DFT results

With GGA-PBEsol, we obtain for Ge replacing Ga in RuIr6Ga (space group #123) (1 in 4) a substitution energy of 0.59 eV.
Calculations on Pb replacing P (site 1 of 2) in BaGe7P12 (space group #148) (1 in 24) with r2SCAN+rVV10 yield a substitution energy of 1.39 eV.
With LDA, we obtain for Y substituting for Bi in tetragonal zircon BiVO4 (space group I41/amd) (1 in 6) (remark: doubtful: it includes the strain energy of another functional's geometry) a substitution energy of -7.17 eV.
Calculations on vanadium replacing Ti (next to 8 Al and 4 Ti) in Ti3InAl2 (space group #123) (1 in 12) with HSE yield a substitution energy of 0.42 eV.
With GGA-PBEsol, we obtain for Fe substituting for Ga in Mo4GaSe8 (space group F-43m) (1 in 4) a substitution energy of 1.62 eV.
With vdW-DF-C09, we obtain for Al replacing Zn (site 1 of 3) in ordered Mg0.25Zn0.75S (space group #8) (1 in 12) (remark: doubtful: it includes the strain energy of another functional's geometry) a substitution energy of 1.17 eV.
With LAK, we obtain for Sn replacing Sb (site 1 of 2) in Ca8Sb5Te (space group #82) (1 in 10) (remark: doubtful: it includes the strain energy of another functional's geometry) a substitution energy of 1.50 eV.
With HSE, we obtain for Ge substituting for Be in wurtzite BeO (space group P63mc) (1 in 36) a substitution energy of 8.48 eV.
With PET-MAD-S 1.6 (machine-learned potential), we obtain for Pb replacing In (site 1 of 2) in ordered In0.75Al0.25As (space group #38) (1 in 12) a substitution energy of 1.15 eV.
Calculations on Ir replacing Mg in MgC2 (space group #136) (1 in 16) with LDA (remark: doubtful: it includes the strain energy of another functional's geometry) yield a substitution energy of 2.55 eV.
Calculations on Ta replacing S in CaSO4 (space group #181) (1 in 6) with HSE yield a substitution energy of 0.11 eV.
Calculations on Mn replacing Hg in zinc-blende HgSe (space group #216) (1 in 16) with GGA-PBEsol yield a substitution energy of -0.07 eV.